DFT results

r²SCAN run on SrCu2SnSb2 [P-3m1], neutral Sn-on-Sr antisite, 24-atom cell finished: avg. 1NN radial relaxation around the defect (+ outward, − inward) = -0.003 Å, largest displacement of a host atom = 0.032 Å
r²SCAN run on vanadium nickel phosphide (VNiP) [No. 189], neutral vanadium-on-P antisite (9-fold site), supercell of 27 atoms finished: avg. 1NN radial relaxation around the defect (+ outward, − inward) = 0.034 Å, largest displacement of a host atom = 0.080 Å
r²SCAN run on La-Au-Al compound La2AuAl7 [No. 99], neutral La vacancy (next to 16 Al), supercell of 40 atoms finished: avg. 1NN radial relaxation around the defect (+ outward, − inward) = -0.023 Å, largest displacement of a host atom = 0.065 Å
r²SCAN run on iridium mercury oxide (Ir2HgO6) [No. 162], neutral Ir vacancy, supercell of 27 atoms finished: avg. 1NN radial relaxation around the defect (+ outward, − inward) = 0.255 Å, largest displacement of a host atom = 0.306 Å
r²SCAN run on θ-Al2Cu [I4/mcm], neutral Cu vacancy, 24-atom cell finished: avg. 1NN radial relaxation around the defect (+ outward, − inward) = -0.049 Å, largest displacement of a host atom = 0.090 Å
r²SCAN run on magnesium lanthanum yttrium nitride (MgLa2YN) [No. 123], neutral La vacancy, supercell of 30 atoms finished: avg. 1NN radial relaxation around the defect (+ outward, − inward) = 0.168 Å, largest displacement of a host atom = 0.251 Å
GGA-PBEsol run on Ca-La-Ga compound Ca2LaGa6 [No. 162], neutral Ga vacancy, supercell of 54 atoms finished: avg. 1NN radial relaxation around the defect (+ outward, − inward) = -0.089 Å, largest displacement of a host atom = 0.096 Å
HSE06+D3 run on LiH3O2 [No. 12], neutral H vacancy (site 1 of 2), supercell of 48 atoms finished: avg. 1NN radial relaxation around the defect (+ outward, − inward) = 0.115 Å, largest displacement of a host atom = 1.538 Å
r²SCAN run on Hf4BN3 [Pm-3m], neutral B vacancy, 32-atom cell finished: avg. 1NN radial relaxation around the defect (+ outward, − inward) = 0.038 Å, largest displacement of a host atom = 0.038 Å
r²SCAN run on barium gold gallium germanide (Ba2AuGa3Ge4) [No. 115], neutral Ga vacancy (5-fold site), supercell of 40 atoms finished: avg. 1NN radial relaxation around the defect (+ outward, − inward) = -0.023 Å, largest displacement of a host atom = 0.078 Å
r²SCAN run on Y-Ag-Al compound YAgAl2 [No. 12], neutral Y vacancy (20-fold site), supercell of 36 atoms finished: avg. 1NN radial relaxation around the defect (+ outward, − inward) = -0.030 Å, largest displacement of a host atom = 0.186 Å
r²SCAN run on Y-Pd-Cu compound YPd6Cu6 [No. 12], neutral Cu vacancy (site 1 of 2), supercell of 26 atoms finished: avg. 1NN radial relaxation around the defect (+ outward, − inward) = -0.023 Å, largest displacement of a host atom = 0.067 Å
r²SCAN run on RhCu5 [R32], neutral Cu vacancy (next to 9 Cu and 3 Rh), 24-atom cell finished: avg. 1NN radial relaxation around the defect (+ outward, − inward) = -0.024 Å, largest displacement of a host atom = 0.057 Å
r²SCAN run on indium gallium aluminum nitride (InGa3Al3N7) [No. 160], neutral N vacancy (site 4 of 7), supercell of 42 atoms finished: avg. 1NN radial relaxation around the defect (+ outward, − inward) = 0.049 Å, largest displacement of a host atom = 0.141 Å
r²SCAN run on titanium molybdenum gallium carbide (TiMo3Ga2C2) [No. 156], neutral Ga-on-Mo antisite (site 3 of 3), supercell of 32 atoms finished: avg. 1NN radial relaxation around the defect (+ outward, − inward) = 0.012 Å, largest displacement of a host atom = 0.059 Å
r²SCAN run on MnNi6Zn [P4/mmm], neutral Ni vacancy (site 2 of 2), 32-atom cell finished: avg. 1NN radial relaxation around the defect (+ outward, − inward) = -0.017 Å, largest displacement of a host atom = 0.078 Å
r²SCAN run on La-Ru-Sn compound LaRuSn [No. 12], neutral La vacancy, supercell of 36 atoms finished: avg. 1NN radial relaxation around the defect (+ outward, − inward) = 0.223 Å, largest displacement of a host atom = 0.371 Å
r²SCAN run on Cu2HgSiSe2Te2 [Fmm2], neutral Hg-on-Si antisite, 32-atom cell finished: avg. 1NN radial relaxation around the defect (+ outward, − inward) = 0.256 Å, largest displacement of a host atom = 0.396 Å
r²SCAN run on Ti-Pt-In compound Ti2Pt9In [No. 123], neutral In-on-Pt antisite (site 2 of 4), supercell of 24 atoms finished: avg. 1NN radial relaxation around the defect (+ outward, − inward) = 0.047 Å, largest displacement of a host atom = 0.133 Å
HSE06 run on Hg2Zn2S3Se [Pm], neutral S vacancy (site 1 of 3), 32-atom cell finished: avg. 1NN radial relaxation around the defect (+ outward, − inward) = -0.309 Å, largest displacement of a host atom = 0.722 Å
r²SCAN run on HfCo3Al2 [P-3m1], neutral Hf vacancy, 36-atom cell (remark: doubtful) finished: avg. 1NN radial relaxation around the defect (+ outward, − inward) = -0.110 Å, largest displacement of a host atom = 0.124 Å
r²SCAN run on sodium calcium indium phosphide (Na3Ca3InP4) [No. 186], neutral Ca vacancy, supercell of 44 atoms finished: avg. 1NN radial relaxation around the defect (+ outward, − inward) = 0.143 Å, largest displacement of a host atom = 0.321 Å
r²SCAN run on Ir-Cu-Al compound IrCuAl2 [No. 67], neutral Cu-on-Al antisite (14-fold site), supercell of 32 atoms finished: avg. 1NN radial relaxation around the defect (+ outward, − inward) = -0.007 Å, largest displacement of a host atom = 0.073 Å
r²SCAN run on In7P2Sb5 [No. 8], neutral In-on-Sb antisite (site 4 of 5), supercell of 42 atoms finished: avg. 1NN radial relaxation around the defect (+ outward, − inward) = -0.019 Å, largest displacement of a host atom = 0.088 Å